First-principles data

At the r²SCAN-D4/SMD//B3LYP-D4 with no outer waters and a literature proton hydration energy level, the aqueous speciation reaction [Ge(OH)$_4$] + Cl⁻ + H⁺ = [GeCl(OH)$_3$] + H$_2$O (remark: not checked against measurements, and ωB97M-V/SMD's mean absolute error on binding constants is 8.1 log units) shows a logarithmic equilibrium constant log K at 25 °C of 4.9.
At the ωB97M-V/C-PCM//B3LYP-D4 with no outer waters level, the aqueous equilibrium [Sn(OH)6]²⁻ + H2O2 ⇌ [Sn(HO2)(OH)5]²⁻ + H2O (ligand, in any protonation state: peroxide) (remark: not checked against measurements, and ωB97M-V/SMD's mean absolute error on binding constants is 8.1 log units) shows a logarithmic equilibrium constant log K at 25 °C of 3.6.
At the LC-ωPBE-D3(BJ)/SMD//B3LYP-D4 with no outer waters level, [TiF(OH)(H$_2$O)$_4$]²⁺(aq) + HF(aq) ⇌ [TiF$_2$(H$_2$O)$_4$]²⁺(aq) + H$_2$O (remark: not checked against measurements, and ωB97M-V/SMD's mean absolute error on binding constants is 8.1 log units) shows a logarithmic equilibrium constant log K at 25 °C of 2.2.
At the r²SCAN-D4/SMD//B3LYP-D4 with no outer waters level, the aqueous equilibrium [Sb(OH)4]⁻ + C6H6O2 ⇌ [Sb(C6H4O2)(OH)2]⁻ + 2 H2O (ligand, in any protonation state: catecholate) (remark: not checked against measurements, and ωB97M-V/SMD's mean absolute error on binding constants is 8.1 log units) shows a logarithmic equilibrium constant log K at 25 °C of 10.2.